We ran Boltzmann equation in the hybrid HSE06 on PaMnCSb [P4/nmm] (temperature: 300) (remark: without scattering by spins, k-mesh untested) and found that its mean lattice thermal conductivity at 300 K by the Boltzmann equation in HSE06 is 6.64 W/(m K), its lattice thermal conductivity in its worst direction at 300 K by the Boltzmann equation in HSE06 is 1.77 W/(m K) and its ratio of the best direction's lattice thermal conductivity to the worst's at 300 K by the Boltzmann equation in HSE06 is 5.11. We ran Boltzmann equation in the hybrid HSE06 on RbCuO [I4/mmm] (temperature: 300) and found that its mean lattice thermal conductivity at 300 K by the Boltzmann equation in HSE06 is 1.47 W/(m K), its lattice thermal conductivity in its worst direction at 300 K by the Boltzmann equation in HSE06 is 1.45 W/(m K), its ratio of the best direction's lattice thermal conductivity to the worst's at 300 K by the Boltzmann equation in HSE06 is 1.03, its mean width of the phonons, as a share of their frequency, at 300 K by the Boltzmann equation in HSE06 is 4.10 % and its share of the lattice thermal conductivity that is tunnelling between modes at 300 K by the Boltzmann equation in HSE06 is 11.95 %. We ran Boltzmann equation in the hybrid HSE06 on rhombohedral CoCrB2O6 [R-3] (temperature: 300) (remark: without scattering by spins) and found that its mean lattice thermal conductivity at 300 K by the Boltzmann equation in HSE06 is 51.56 W/(m K), its lattice thermal conductivity in its worst direction at 300 K by the Boltzmann equation in HSE06 is 46.42 W/(m K) and its ratio of the best direction's lattice thermal conductivity to the worst's at 300 K by the Boltzmann equation in HSE06 is 1.17. When rhombohedral Zn2GeO4 (temperature: 300) is calculated with Boltzmann equation in the hybrid HSE06, the mean lattice thermal conductivity at 300 K by the Boltzmann equation in HSE06 is 6.73 W/(m K), the lattice thermal conductivity in its worst direction at 300 K by the Boltzmann equation in HSE06 is 5.06 W/(m K), the ratio of the best direction's lattice thermal conductivity to the worst's at 300 K by the Boltzmann equation in HSE06 is 1.99 and the mean width of the phonons, as a share of their frequency, at 300 K by the Boltzmann equation in HSE06 is 1.39 %. When orthorhombic ThBi2La3HO3 [Pmm2] (temperature: 300) is calculated with Boltzmann equation in the hybrid HSE06, the mean lattice thermal conductivity at 300 K by the Boltzmann equation in HSE06 is 4.38 W/(m K), the lattice thermal conductivity in its worst direction at 300 K by the Boltzmann equation in HSE06 is 2.03 W/(m K), the ratio of the best direction's lattice thermal conductivity to the worst's at 300 K by the Boltzmann equation in HSE06 is 2.81, the mean width of the phonons, as a share of their frequency, at 300 K by the Boltzmann equation in HSE06 is 1.50 % and the share of the lattice thermal conductivity that is tunnelling between modes at 300 K by the Boltzmann equation in HSE06 is 2.00 %. When hexagonal WSeS [P-6m2] (temperature: 300) is calculated with Boltzmann equation in the hybrid HSE06+D3 (remark: relaxed again to a volume 8% smaller than its try's), the mean lattice thermal conductivity at 300 K by the Boltzmann equation in HSE06 is 78.27 W/(m K), the lattice thermal conductivity in its worst direction at 300 K by the Boltzmann equation in HSE06 is 3.92 W/(m K), the ratio of the best direction's lattice thermal conductivity to the worst's at 300 K by the Boltzmann equation in HSE06 is 29.45, the mean width of the phonons, as a share of their frequency, at 300 K by the Boltzmann equation in HSE06 is 0.10 % and the share of the lattice thermal conductivity that is tunnelling between modes at 300 K by the Boltzmann equation in HSE06 is 0.00 %. We ran Boltzmann equation in the hybrid HSE06 on BaBi3Ge3As5O24 [P3] (temperature: 300) and found that its mean lattice thermal conductivity at 300 K by the Boltzmann equation in HSE06 is 5.89 W/(m K), its lattice thermal conductivity in its worst direction at 300 K by the Boltzmann equation in HSE06 is 2.96 W/(m K), its ratio of the best direction's lattice thermal conductivity to the worst's at 300 K by the Boltzmann equation in HSE06 is 2.48, its mean width of the phonons, as a share of their frequency, at 300 K by the Boltzmann equation in HSE06 is 1.23 % and its share of the lattice thermal conductivity that is tunnelling between modes at 300 K by the Boltzmann equation in HSE06 is 8.18 %. When monoclinic Si3As4 [C2/m] (temperature: 300) is calculated with Boltzmann equation in the hybrid HSE06, the mean lattice thermal conductivity at 300 K by the Boltzmann equation in HSE06 is 19.47 W/(m K), the lattice thermal conductivity in HSE06 at 300 K in the worst direction is 4.43 W/(m K), the ratio of the lattice thermal conductivity in HSE06 at 300 K in the best direction to that in the worst is 9.5, the mean width of the phonons, as a share of their frequency, in HSE06 at 300 K is 0.5 % and the share of the lattice thermal conductivity that is tunnelling between modes at 300 K by the Boltzmann equation in HSE06 is 0.27 %. When tetragonal TiRa2Si2O8 [P4bm] (temperature: 300) is calculated with Boltzmann equation in the hybrid HSE06, the mean lattice thermal conductivity at 300 K by the Boltzmann equation in HSE06 is 1.58 W/(m K), the lattice thermal conductivity in its worst direction at 300 K by the Boltzmann equation in HSE06 is 0.99 W/(m K), the ratio of the best direction's lattice thermal conductivity to the worst's at 300 K by the Boltzmann equation in HSE06 is 1.89, the mean width of the phonons, as a share of their frequency, at 300 K by the Boltzmann equation in HSE06 is 3.62 % and the share of the lattice thermal conductivity that is tunnelling between modes at 300 K by the Boltzmann equation in HSE06 is 31.64 %. When trigonal Mo3Al4Mn2BeMgO16 [P3m1] (temperature: 300) is calculated with Boltzmann equation in the hybrid HSE06 (remark: without scattering by spins), the mean lattice thermal conductivity at 300 K by the Boltzmann equation in HSE06 is 12.40 W/(m K), the lattice thermal conductivity in its worst direction at 300 K by the Boltzmann equation in HSE06 is 8.76 W/(m K) and the ratio of the best direction's lattice thermal conductivity to the worst's at 300 K by the Boltzmann equation in HSE06 is 1.62. We ran Boltzmann equation in the hybrid HSE06 on Ag2ZnGeTe4 [I-4] (temperature: 300) and found that its mean lattice thermal conductivity at 300 K by the Boltzmann equation in HSE06 is 1.58 W/(m K), its lattice thermal conductivity in its worst direction at 300 K by the Boltzmann equation in HSE06 is 1.56 W/(m K), its ratio of the best direction's lattice thermal conductivity to the worst's at 300 K by the Boltzmann equation in HSE06 is 1.03 and its mean width of the phonons, as a share of their frequency, at 300 K by the Boltzmann equation in HSE06 is 3.40 %. When monoclinic BeSiO3 [Cc] (temperature: 300, grain: 20) is calculated with Boltzmann equation in the hybrid HSE06, the mean lattice thermal conductivity at 300 K by the Boltzmann equation in HSE06 is 25.69 W/(m K), the lattice thermal conductivity in its worst direction at 300 K by the Boltzmann equation in HSE06 is 20.99 W/(m K), the ratio of the best direction's lattice thermal conductivity to the worst's at 300 K by the Boltzmann equation in HSE06 is 1.56, the mean width of the phonons, as a share of their frequency, at 300 K by the Boltzmann equation in HSE06 is 0.95 %, the share of the lattice thermal conductivity that is tunnelling between modes at 300 K by the Boltzmann equation in HSE06 is 0.99 % and the mean lattice thermal conductivity in HSE06 at 300 K in grains of 20 nm is 7.9 W/(m K). When triclinic Zr4TeO11 [P-1] (temperature: 300) is calculated with Boltzmann equation in the hybrid HSE06, the mean lattice thermal conductivity at 300 K by the Boltzmann equation in HSE06 is 3.66 W/(m K), the lattice thermal conductivity in HSE06 at 300 K in the worst direction is 2.53 W/(m K), the ratio of the lattice thermal conductivity in HSE06 at 300 K in the best direction to that in the worst is 2.2, the mean width of the phonons, as a share of their frequency, in HSE06 at 300 K is 3.6 % and the share of the lattice thermal conductivity that is tunnelling between modes at 300 K by the Boltzmann equation in HSE06 is 22.28 %. We ran Boltzmann equation in the hybrid HSE06 on hexagonal NiS (temperature: 300) (remark: without scattering by spins) and found that its mean lattice thermal conductivity at 300 K by the Boltzmann equation in HSE06 is 7.35 W/(m K), its lattice thermal conductivity in its worst direction at 300 K by the Boltzmann equation in HSE06 is 7.20 W/(m K) and its ratio of the best direction's lattice thermal conductivity to the worst's at 300 K by the Boltzmann equation in HSE06 is 1.06. When monoclinic SnGa4O8 [C2/m] (temperature: 300) is calculated with Boltzmann equation in the hybrid HSE06, the mean lattice thermal conductivity at 300 K by the Boltzmann equation in HSE06 is 13.09 W/(m K), the lattice thermal conductivity in HSE06 at 300 K in the worst direction is 8.18 W/(m K), the ratio of the lattice thermal conductivity in HSE06 at 300 K in the best direction to that in the worst is 2.4, the mean width of the phonons, as a share of their frequency, in HSE06 at 300 K is 1.4 % and the share of the lattice thermal conductivity that is tunnelling between modes at 300 K by the Boltzmann equation in HSE06 is 2.74 %. We ran Boltzmann equation in the hybrid HSE06 on monoclinic Cu3Y2TlO6 [C2/m] (temperature: 300, grain: 50) and found that its mean lattice thermal conductivity at 300 K by the Boltzmann equation in HSE06 is 11.06 W/(m K), its lattice thermal conductivity in its worst direction at 300 K by the Boltzmann equation in HSE06 is 8.13 W/(m K), its ratio of the best direction's lattice thermal conductivity to the worst's at 300 K by the Boltzmann equation in HSE06 is 2.00, its mean width of the phonons, as a share of their frequency, at 300 K by the Boltzmann equation in HSE06 is 2.50 %, its share of the lattice thermal conductivity that is tunnelling between modes at 300 K by the Boltzmann equation in HSE06 is 2.00 % and its mean lattice thermal conductivity in HSE06 at 300 K in grains of 50 nm is 4.2 W/(m K).